Simulation summary

Sn2YZn (P4/nmm) by rVV10 (remark: doubtful: it includes the strain energy of another functional's geometry) -> formation energy -0.41 eV/atom
CFe2Ge2LaY (Cm) by DFT (PBEsol) -> formation energy -0.64 eV/atom
Au15Pt (P-6m2) by r2SCAN+SOC (remark: doubtful: it includes the strain energy of another functional's geometry) -> formation energy 0.01 eV/atom
Cs2PdSb2 (Cmcm) by PET-OMat-S (machine-learned potential) -> formation energy -0.49 eV/atom
BCuO2 (I-42d) by r2SCAN+D3(BJ)-ATM -> formation energy -1.61 eV/atom
Sc3PdNi2 (P4/mmm) by DFT (PBEsol) -> formation energy -0.63 eV/atom
NaZn2InS4 (Cm) by DFT (PBEsol) -> formation energy -0.75 eV/atom
GeSSe9Sn4 (Cm) by optPBE-vdW (remark: doubtful: it includes the strain energy of another functional's geometry) -> formation energy -0.28 eV/atom
Ag2Ba (P6/mmm) by PET-MAD-S 1.6 (machine-learned potential) -> formation energy -0.29 eV/atom
Al2Ge2O7 (C2/c) by DFT (PBEsol) -> formation energy -2.28 eV/atom
In5AsSb4 (I-4) by MACE-MPA-0+D3(BJ) (machine-learned potential) -> formation energy -0.06 eV/atom
Co3Cu2NiW2 (C2) by LAK (remark: doubtful: it includes the strain energy of another functional's geometry) -> formation energy 0.41 eV/atom
PdTe4V (Cm), atomically thin sheet, layer count 1 by MS0 (remark: doubtful: it includes the strain energy of another functional's geometry) -> formation energy -0.34 eV/atom
C3GeTi4 MAX phase by MS1 (remark: doubtful: it includes the strain energy of another functional's geometry) -> formation energy -0.90 eV/atom
CuO3Sr2 (Immm) by MACE-MPA-0 (machine-learned potential) -> formation energy -2.22 eV/atom
AuPdSi2Sr (I-4m2) by DFT-LDA (remark: doubtful: it includes the strain energy of another functional's geometry) -> formation energy -0.68 eV/atom
Br8NbO2TaTl2 (P1) by rev-vdW-DF2 -> formation energy -1.53 eV/atom
BaCaTe4 (P4/nbm) by DFT (PBEsol) -> formation energy -1.12 eV/atom
In2Te (Cmcm) by HSE06 hybrid DFT (remark: doubtful: it includes the strain energy of another functional's geometry) -> formation energy -0.22 eV/atom; vs lab value: In2Te (phase not stated): formation enthalpy = -19 kcal/mol (298 K)
Fr2ZnCdSbAs (Cm) by OFR2 (remark: doubtful: it includes the strain energy of another functional's geometry) -> formation energy -0.39 eV/atom
CaZn2Si2 (I4/mmm) by DFT (PBEsol) -> formation energy -0.33 eV/atom
In4PdZn (P4/mmm) by r2SCAN+SOC (remark: doubtful: it includes the strain energy of another functional's geometry) -> formation energy -0.26 eV/atom
BeMn5Te6 (Cm) by DFT-LDA (remark: not the ground state; doubtful: it includes the strain energy of another functional's geometry) -> formation energy 0.39 eV/atom
ordered Ga0.375Al0.625Sb (R3m) by r2SCAN+D3(BJ) -> formation energy -0.22 eV/atom